Computed values

compound	space group	system	functional	remark	EA [eV]
(100)-oriented RbBF4 surface	Pnma	Rb termination above F, from the bulk band edges	HSE06	-	-0.72
(110)-oriented MnSn4Te5 surface	I4	Te termination above Sn, from the bulk band edges	r2SCAN+rVV10	-	3.97
(10-1)-oriented InAl3N4 surface	Cm	N termination above 2 Al, N and InAlN2, from the bulk band edges	HSE06	-	3.23
SrTi2O5	C2	(100) surface, ending in O over Sr, from the bulk band edges	HSE06	-	3.89
(010)-oriented BaTa2O6 surface	Pbam	half a layer of Ba termination above O, from the bulk band edges	r2SCAN	-	2.48
(010)-oriented wurtzite-stannite Cu2CdSiS4 surface	-	2 S termination above 2 Cu, from the bulk band edges	HSE06	-	3.55
(110)-oriented TeO2 surface	Pmc21	O termination above TeO, from the bulk band edges	r2SCAN+rVV10	-	3.74
SrAgBiSe3	P21/m	(001) surface, ending in Se over BiSe, from the bulk band edges	HSE06	-	4.24
FeTiTaO6	P42nm	(100) surface, ending in 3 O over FeTiTa, from the bulk band edges	HSE06	-	5.33
(100)-oriented Ag2SnTe2S surface	Cmc21	Te termination above Ag, from the bulk band edges	r2SCAN+rVV10	-	4.89
(110)-oriented Ho2ZnS4 surface	Pnma	2 S termination above ZnS2, from the bulk band edges	r2SCAN	4f levels left out	3.96
Mg2Si	Fm-3m	(110) surface, ending in half a plane of Mg2Si over Mg2Si, from the bulk band edges	r2SCAN	-	3.36